Calculated properties

- trigonal HfZrNbN<sub>3</sub> [P3m1], keeping the HfTiNbN<sub>3</sub> lattice: hybrid DFT (HSE06) theoretical band gap 0.00 eV